Computed values

TaNb3Co2Si4 in C2 by PET-OMat-S (machine-learned potential) => G_H 129.4 GPa, Young's modulus E in the Hill approximation 320.7 GPa, ν_VRH 0.239, polycrystalline P-wave velocity 6.856 km/s, transverse sound velocity v_t of the polycrystalline aggregate 4.013 km/s, Θ_D (elastic) 546.3 K
trigonal InCuAu2Co in P3m1, No. 156 by MACE-MPA-0 (machine-learned potential) => G_H 20.20 GPa, Young's modulus E in the Hill approximation 56.64 GPa, elastic modulus C11 131.2 GPa, elastic modulus C12 92.15 GPa, elastic modulus C13 65.42 GPa, elastic modulus C33 154.4 GPa
trigonal Si2Ge3C in P3m1, No. 156 by MACE-MPA-0 (machine-learned potential) => G_H 32.16 GPa, Young's modulus E in the Hill approximation 86.13 GPa, elastic modulus C11 132.2 GPa, elastic modulus C12 69.67 GPa, elastic modulus C13 58.74 GPa, elastic modulus C33 166.1 GPa
tetragonal Fe4RuMn5 in P4/mmm, No. 123 by SevenNet-l3i5 (machine-learned potential) (remark: doubtful: it relaxed to a cell whose proportions differ from the given one's by over 8%) => G_H 68.73 GPa, Young's modulus E in the Hill approximation 183.4 GPa, elastic modulus C11 218.6 GPa, elastic modulus C12 206.4 GPa, elastic modulus C13 142.0 GPa, elastic modulus C33 245.8 GPa
cubic Pd3Ru in Pm-3m, No. 221 by MACE-MPA-0 (machine-learned potential) => G_H 75.78 GPa, Young's modulus E in the Hill approximation 199.7 GPa, elastic modulus C11 239.5 GPa, elastic modulus C12 154.1 GPa, elastic modulus C44 111.3 GPa, ν_VRH 0.318
tetragonal Cu2La2S5 in P42/m, No. 84 by MACE-MPA-0 (machine-learned potential) => G_H 20.65 GPa, Young's modulus E in the Hill approximation 56.35 GPa, elastic modulus C11 97.88 GPa, elastic modulus C12 56.96 GPa, elastic modulus C13 50.54 GPa, elastic modulus C33 111.4 GPa
cubic SnS2 in Fd-3m, No. 227 by SevenNet-l3i5 (machine-learned potential) => G_H 20.19 GPa, Young's modulus E in the Hill approximation 51.04 GPa, elastic modulus C11 53.17 GPa, elastic modulus C12 27.51 GPa, elastic modulus C44 27.36 GPa, ν_VRH 0.264
orthorhombic TiZrRb4Sb4 in I222, No. 23 by DFT-PBEsol => G_H 6.09 GPa, Young's modulus E in the Hill approximation 16.34 GPa, ν_VRH 0.342, polycrystalline P-wave velocity 2.537 km/s, transverse sound velocity v_t of the polycrystalline aggregate 1.243 km/s
Zr3Co4Ge2Si2 in Immm by MACE-MPA-0 (machine-learned potential) => G_H 104.8 GPa, Young's modulus E in the Hill approximation 264.5 GPa, ν_VRH 0.262, polycrystalline P-wave velocity 6.673 km/s, transverse sound velocity v_t of the polycrystalline aggregate 3.789 km/s, Θ_D (elastic) 512.0 K
monoclinic Ti3Ta2 in C2/m, No. 12 by EAM (force field) => G_H 46.61 GPa, Young's modulus E in the Hill approximation 125.1 GPa, ν_VRH 0.342, polycrystalline P-wave velocity 4.547 km/s, transverse sound velocity v_t of the polycrystalline aggregate 2.228 km/s, Θ_D (elastic) 284.9 K
tetragonal Fe3B in I-42m, No. 121 by PET-OMat-S (machine-learned potential) => G_H 98.42 GPa, Young's modulus E in the Hill approximation 245.8 GPa, elastic modulus C11 247.7 GPa, elastic modulus C12 141.9 GPa, elastic modulus C13 92.71 GPa, elastic modulus C33 319.5 GPa [experiment: Fe3B (amorphous): Young's modulus = 178 GPa]
orthorhombic Al2Pt2CoCrTi2 in Pmmm, No. 47 by PET-OMat-S (machine-learned potential) => G_H 75.39 GPa, Young's modulus E in the Hill approximation 197.3 GPa, ν_VRH 0.308, polycrystalline P-wave velocity 5.338 km/s, transverse sound velocity v_t of the polycrystalline aggregate 2.809 km/s, Θ_D (elastic) 386.8 K
tetragonal PbAgNi2 in P4/mmm, No. 123 by EAM (force field) (remark: doubtful: it relaxed to a cell whose proportions differ from the given one's by over 8%) => G_H 24.41 GPa, Young's modulus E in the Hill approximation 67.95 GPa, ω_max(Γ) of the simulation cell 174.8 1/cm, relative total energy (I4/mmm phase taken as zero) 1.24 meV atom⁻¹, ν_VRH 0.392, polycrystalline P-wave velocity 3.646 km/s
InGa6Sb7 in R3m by MACE-MPA-0 (machine-learned potential) => G_H 23.72 GPa, Young's modulus E in the Hill approximation 60.98 GPa, elastic modulus C11 85.15 GPa, elastic modulus C12 30.74 GPa, elastic modulus C13 25.23 GPa, elastic modulus C33 93.35 GPa
tetragonal CS2 in P42/mnm, No. 136 by optB86b-vdW => G_H 1.78 GPa, Young's modulus E in the Hill approximation 4.86 GPa, elastic modulus C11 6.54 GPa, elastic modulus C12 6.12 GPa, elastic modulus C13 5.04 GPa
tetragonal Pb2CdBeAs4 in I-4, No. 82 by PET-OMAD-S (machine-learned potential) => G_H 20.56 GPa, Young's modulus E in the Hill approximation 54.43 GPa, elastic modulus C11 67.90 GPa, elastic modulus C12 41.45 GPa, elastic modulus C13 43.11 GPa, elastic modulus C33 71.70 GPa
YIr2P2 in P4/nmm by SevenNet-l3i5 (machine-learned potential) => G_H 46.77 GPa, Young's modulus E in the Hill approximation 129.3 GPa, elastic modulus C11 237.0 GPa, elastic modulus C12 164.7 GPa, elastic modulus C13 147.2 GPa, elastic modulus C33 252.5 GPa
monoclinic Al2NiS4 in C2/m, No. 12 by PET-OMat-S (machine-learned potential) (remark: not the ground state) => G_H 34.62 GPa, Young's modulus E in the Hill approximation 90.57 GPa, ν_VRH 0.308, polycrystalline P-wave velocity 6.048 km/s, transverse sound velocity v_t of the polycrystalline aggregate 3.185 km/s, Θ_D (elastic) 414.4 K
tetragonal GaZn2AuBa in I4mm, No. 107 by PET-OMat-S (machine-learned potential) => G_H 13.93 GPa, Young's modulus E in the Hill approximation 38.09 GPa, elastic modulus C11 76.79 GPa, elastic modulus C12 23.23 GPa, elastic modulus C13 43.21 GPa, elastic modulus C33 56.92 GPa
monoclinic SnCuSiP3 in Cm, No. 8 by PET-OMat-S (machine-learned potential) => G_H 36.54 GPa, Young's modulus E in the Hill approximation 94.21 GPa, ν_VRH 0.289, polycrystalline P-wave velocity 5.480 km/s, transverse sound velocity v_t of the polycrystalline aggregate 2.985 km/s, Θ_D (elastic) 362.4 K
rhombohedral CBrN in R3m, No. 160, fixed CIN cell by DFT (LDA) => G_H 3.09 GPa, Young's modulus E in the Hill approximation 7.25 GPa, elastic modulus C11 2.39 GPa, elastic modulus C12 0.46 GPa, elastic modulus C13 -1.02 GPa
tetragonal MoNbO5 in P4/nmm, No. 129 by MACE-MPA-0 (machine-learned potential) => G_H 32.99 GPa, Young's modulus E in the Hill approximation 87.19 GPa, elastic modulus C11 138.3 GPa, elastic modulus C12 69.41 GPa, elastic modulus C13 52.36 GPa, elastic modulus C33 114.9 GPa
triclinic AlYZnSeTe3 in P1, No. 1 by MACE-MPA-0 (machine-learned potential) => G_H 13.27 GPa, Young's modulus E in the Hill approximation 35.54 GPa, ν_VRH 0.339, polycrystalline P-wave velocity 3.354 km/s, transverse sound velocity v_t of the polycrystalline aggregate 1.655 km/s, Θ_D (elastic) 175.2 K
orthorhombic Zn5Sc6Si in Cmmm, No. 65 by PET-MAD-S 1.6 (machine-learned potential) => G_H 43.40 GPa, Young's modulus E in the Hill approximation 109.7 GPa, ν_VRH 0.264, polycrystalline P-wave velocity 5.356 km/s, transverse sound velocity v_t of the polycrystalline aggregate 3.032 km/s, Θ_D (elastic) 380.9 K